crystal & space group & system & theory & result \\
\hline
Zr2ScAg & P4mm & - & GGA-PBEsol & direction-averaged ρλ 12.73 10⁻¹⁶ Ω m²; product of resistivity and electron mean free path in the ab plane 11.45 10⁻¹⁶ Ω m²; out-of-plane (c-axis) ρλ product 16.40 10⁻¹⁶ Ω m²; νH 0.324; longitudinal sound velocity vl (polycrystalline) 4.582 km/s; shear sound speed (polycrystalline) 2.340 km/s \\
Ta2CO & P3m1 & - & GGA-PBEsol & direction-averaged ρλ 52.76 10⁻¹⁶ Ω m²; product of resistivity and electron mean free path in the ab plane 45.71 10⁻¹⁶ Ω m²; out-of-plane (c-axis) ρλ product 76.29 10⁻¹⁶ Ω m²; νH 0.371; longitudinal sound velocity vl (polycrystalline) 5.022 km/s; shear sound speed (polycrystalline) 2.273 km/s \\
Cu2TaAg & P-6m2 & - & GGA-PBEsol & direction-averaged ρλ 9.362 10⁻¹⁶ Ω m²; product of resistivity and electron mean free path in the ab plane 7.910 10⁻¹⁶ Ω m²; out-of-plane (c-axis) ρλ product 14.79 10⁻¹⁶ Ω m²; νH 0.374; longitudinal sound velocity vl (polycrystalline) 4.178 km/s; shear sound speed (polycrystalline) 1.876 km/s \\
PdNiCuSi & I-4m2 & on the lattice of PdNiCuGa & GGA-PBEsol & direction-averaged ρλ 8.332 10⁻¹⁶ Ω m²; product of resistivity and electron mean free path in the ab plane 10.01 10⁻¹⁶ Ω m²; out-of-plane (c-axis) ρλ product 6.241 10⁻¹⁶ Ω m² \\
ZrHfC & P3m1 & - & GGA-PBEsol & direction-averaged ρλ 16.70 10⁻¹⁶ Ω m²; product of resistivity and electron mean free path in the ab plane 13.43 10⁻¹⁶ Ω m²; out-of-plane (c-axis) ρλ product 32.51 10⁻¹⁶ Ω m²; νH 0.298; longitudinal sound velocity vl (polycrystalline) 4.749 km/s; shear sound speed (polycrystalline) 2.546 km/s \\
ZrRuAg2 & I4/mmm & - & GGA-PBEsol & direction-averaged ρλ 22.13 10⁻¹⁶ Ω m²; product of resistivity and electron mean free path in the ab plane 27.45 10⁻¹⁶ Ω m²; out-of-plane (c-axis) ρλ product 15.95 10⁻¹⁶ Ω m²; νH 0.336 \\
W2RuNi & I4/mmm & on the lattice of W2RuPt & r²SCAN & direction-averaged ρλ 9.533 10⁻¹⁶ Ω m²; product of resistivity and electron mean free path in the ab plane 8.784 10⁻¹⁶ Ω m²; out-of-plane (c-axis) ρλ product 11.49 10⁻¹⁶ Ω m² \\
Ti2NSb & R3m & - & GGA-PBEsol & direction-averaged ρλ 10.74 10⁻¹⁶ Ω m²; product of resistivity and electron mean free path in the ab plane 9.506 10⁻¹⁶ Ω m²; out-of-plane (c-axis) ρλ product 14.50 10⁻¹⁶ Ω m²; νH 0.303; longitudinal sound velocity vl (polycrystalline) 6.110 km/s; shear sound speed (polycrystalline) 3.248 km/s \\
CaPtAu2 & P4/mmm & - & optPBE-vdW & direction-averaged ρλ 20.86 10⁻¹⁶ Ω m²; product of resistivity and electron mean free path in the ab plane 18.66 10⁻¹⁶ Ω m²; out-of-plane (c-axis) ρλ product 27.28 10⁻¹⁶ Ω m²; νH 0.360; longitudinal sound velocity vl (polycrystalline) 3.241 km/s; shear sound speed (polycrystalline) 1.515 km/s \\
BaPdSn2 & R-3m & - & GGA-PBEsol & direction-averaged ρλ 20.77 10⁻¹⁶ Ω m²; product of resistivity and electron mean free path in the ab plane 17.18 10⁻¹⁶ Ω m²; out-of-plane (c-axis) ρλ product 35.70 10⁻¹⁶ Ω m²; νH 0.291; longitudinal sound velocity vl (polycrystalline) 3.576 km/s; shear sound speed (polycrystalline) 1.942 km/s \\
SnRh2Ti & I4/mmm & - & GGA-PBEsol & direction-averaged ρλ 24.46 10⁻¹⁶ Ω m²; product of resistivity and electron mean free path in the ab plane 42.06 10⁻¹⁶ Ω m²; out-of-plane (c-axis) ρλ product 13.31 10⁻¹⁶ Ω m²; νH 0.329; longitudinal sound velocity vl (polycrystalline) 5.560 km/s; shear sound speed (polycrystalline) 2.808 km/s \\
CuRuNb & I4mm & - & GGA-PBEsol & direction-averaged ρλ 18.57 10⁻¹⁶ Ω m²; product of resistivity and electron mean free path in the ab plane 18.80 10⁻¹⁶ Ω m²; out-of-plane (c-axis) ρλ product 18.11 10⁻¹⁶ Ω m²; νH 0.374 \\
CuAu2In & P4/mmm & - & GGA-PBEsol & direction-averaged ρλ 8.674 10⁻¹⁶ Ω m²; product of resistivity and electron mean free path in the ab plane 8.876 10⁻¹⁶ Ω m²; out-of-plane (c-axis) ρλ product 8.298 10⁻¹⁶ Ω m²; νH 0.411; longitudinal sound velocity vl (polycrystalline) 3.478 km/s; shear sound speed (polycrystalline) 1.351 km/s \\
GaPtRh2 & P4/mmm & - & GGA-PBEsol & direction-averaged ρλ 7.982 10⁻¹⁶ Ω m²; product of resistivity and electron mean free path in the ab plane 8.563 10⁻¹⁶ Ω m²; out-of-plane (c-axis) ρλ product 7.027 10⁻¹⁶ Ω m²; νH 0.342; longitudinal sound velocity vl (polycrystalline) 5.098 km/s; shear sound speed (polycrystalline) 2.498 km/s \\
WRu3 & P4/mmm & - & GGA-PBEsol & direction-averaged ρλ 5.725 10⁻¹⁶ Ω m²; product of resistivity and electron mean free path in the ab plane 4.783 10⁻¹⁶ Ω m²; out-of-plane (c-axis) ρλ product 9.448 10⁻¹⁶ Ω m²; νH 0.287; longitudinal sound velocity vl (polycrystalline) 6.192 km/s; shear sound speed (polycrystalline) 3.382 km/s \\
CuNiBa & P-6m2 & lattice parameters set to BaNiZn values & GGA-PBEsol & direction-averaged ρλ 17.48 10⁻¹⁶ Ω m²; product of resistivity and electron mean free path in the ab plane 13.64 10⁻¹⁶ Ω m²; out-of-plane (c-axis) ρλ product 40.00 10⁻¹⁶ Ω m² \\
AlGaIrCa & R3m & - & GGA-PBEsol & direction-averaged ρλ 17.65 10⁻¹⁶ Ω m²; product of resistivity and electron mean free path in the ab plane 12.35 10⁻¹⁶ Ω m²; out-of-plane (c-axis) ρλ product 124.6 10⁻¹⁶ Ω m²; νH 0.280; longitudinal sound velocity vl (polycrystalline) 4.358 km/s; shear sound speed (polycrystalline) 2.408 km/s \\
MoTa2Hf & P4/mmm & - & GGA-PBEsol & direction-averaged ρλ 5.975 10⁻¹⁶ Ω m²; product of resistivity and electron mean free path in the ab plane 4.984 10⁻¹⁶ Ω m²; out-of-plane (c-axis) ρλ product 9.925 10⁻¹⁶ Ω m²; νH 0.394; longitudinal sound velocity vl (polycrystalline) 3.973 km/s; shear sound speed (polycrystalline) 1.663 km/s \\
SnAgNiPd & I-4m2 & lattice parameters set to PdNiCuSn values & GGA-PBEsol & direction-averaged ρλ 9.089 10⁻¹⁶ Ω m²; product of resistivity and electron mean free path in the ab plane 10.73 10⁻¹⁶ Ω m²; out-of-plane (c-axis) ρλ product 6.959 10⁻¹⁶ Ω m² \\
ZnPtRhNb & I-4m2 & - & GGA-PBEsol & direction-averaged ρλ 19.93 10⁻¹⁶ Ω m²; product of resistivity and electron mean free path in the ab plane 25.39 10⁻¹⁶ Ω m²; out-of-plane (c-axis) ρλ product 13.93 10⁻¹⁶ Ω m²; νH 0.347 \\
WNb2Zr & P4/mmm & - & GGA-PBEsol & direction-averaged ρλ 6.197 10⁻¹⁶ Ω m²; product of resistivity and electron mean free path in the ab plane 5.415 10⁻¹⁶ Ω m²; out-of-plane (c-axis) ρλ product 8.713 10⁻¹⁶ Ω m²; νH 0.419; longitudinal sound velocity vl (polycrystalline) 4.372 km/s; shear sound speed (polycrystalline) 1.630 km/s \\
Sc2TeSe & P-6m2 & - & GGA-PBEsol & direction-averaged ρλ 20.16 10⁻¹⁶ Ω m²; product of resistivity and electron mean free path in the ab plane 23.07 10⁻¹⁶ Ω m²; out-of-plane (c-axis) ρλ product 16.10 10⁻¹⁶ Ω m²; νH 0.261; longitudinal sound velocity vl (polycrystalline) 4.999 km/s; shear sound speed (polycrystalline) 2.843 km/s \\
SnAu2Mg & Fm-3m & - & GGA-PBEsol & direction-averaged ρλ 11.70 10⁻¹⁶ Ω m² \\
Cu2TaMg & P4/mmm & - & GGA-PBEsol & direction-averaged ρλ 7.451 10⁻¹⁶ Ω m²; product of resistivity and electron mean free path in the ab plane 6.398 10⁻¹⁶ Ω m²; out-of-plane (c-axis) ρλ product 11.11 10⁻¹⁶ Ω m²; νH 0.317; longitudinal sound velocity vl (polycrystalline) 4.453 km/s; shear sound speed (polycrystalline) 2.304 km/s \\
AuVNb2 & P4/mmm & - & GGA-PBEsol & direction-averaged ρλ 8.848 10⁻¹⁶ Ω m²; product of resistivity and electron mean free path in the ab plane 9.389 10⁻¹⁶ Ω m²; out-of-plane (c-axis) ρλ product 7.933 10⁻¹⁶ Ω m²; νH 0.403; longitudinal sound velocity vl (polycrystalline) 4.719 km/s; shear sound speed (polycrystalline) 1.899 km/s \\
NiYSi & P-6m2 & lattice parameters set to YAuSi values & GGA-PBEsol & direction-averaged ρλ 12.10 10⁻¹⁶ Ω m²; product of resistivity and electron mean free path in the ab plane 16.03 10⁻¹⁶ Ω m²; out-of-plane (c-axis) ρλ product 8.119 10⁻¹⁶ Ω m² \\
MoWSc2 & P4mm & - & GGA-PBEsol & direction-averaged ρλ 14.66 10⁻¹⁶ Ω m²; product of resistivity and electron mean free path in the ab plane 12.32 10⁻¹⁶ Ω m²; out-of-plane (c-axis) ρλ product 23.70 10⁻¹⁶ Ω m²; νH 0.262; longitudinal sound velocity vl (polycrystalline) 4.738 km/s; shear sound speed (polycrystalline) 2.692 km/s \\
WCuNi2 & I-4m2 & - & GGA-PBEsol & direction-averaged ρλ 10.34 10⁻¹⁶ Ω m²; product of resistivity and electron mean free path in the ab plane 7.868 10⁻¹⁶ Ω m²; out-of-plane (c-axis) ρλ product 27.80 10⁻¹⁶ Ω m²; νH 0.374; longitudinal sound velocity vl (polycrystalline) 5.206 km/s; shear sound speed (polycrystalline) 2.333 km/s \\
La3Au & P4/mmm & - & GGA-PBEsol & direction-averaged ρλ 10.66 10⁻¹⁶ Ω m²; product of resistivity and electron mean free path in the ab plane 9.434 10⁻¹⁶ Ω m²; out-of-plane (c-axis) ρλ product 14.42 10⁻¹⁶ Ω m²; νH 0.280; longitudinal sound velocity vl (polycrystalline) 2.683 km/s; shear sound speed (polycrystalline) 1.482 km/s \\
SrPtAl2 & R3m & - & GGA-PBEsol & direction-averaged ρλ 15.43 10⁻¹⁶ Ω m²; product of resistivity and electron mean free path in the ab plane 15.11 10⁻¹⁶ Ω m²; νH 0.265; longitudinal sound velocity vl (polycrystalline) 4.375 km/s; shear sound speed (polycrystalline) 2.474 km/s; Debye temperature (elastic) 288.0 K \\
ZnCa2Ba & P4/mmm & - & GGA-PBEsol & direction-averaged ρλ 20.14 10⁻¹⁶ Ω m²; product of resistivity and electron mean free path in the ab plane 18.38 10⁻¹⁶ Ω m²; out-of-plane (c-axis) ρλ product 24.91 10⁻¹⁶ Ω m²; νH 0.227; longitudinal sound velocity vl (polycrystalline) 3.276 km/s; shear sound speed (polycrystalline) 1.947 km/s \\
GaZnTiTa & I-4m2 & - & GGA-PBEsol & direction-averaged ρλ 11.18 10⁻¹⁶ Ω m²; product of resistivity and electron mean free path in the ab plane 9.090 10⁻¹⁶ Ω m²; out-of-plane (c-axis) ρλ product 20.73 10⁻¹⁶ Ω m²; νH 0.300; longitudinal sound velocity vl (polycrystalline) 4.984 km/s; shear sound speed (polycrystalline) 2.665 km/s \\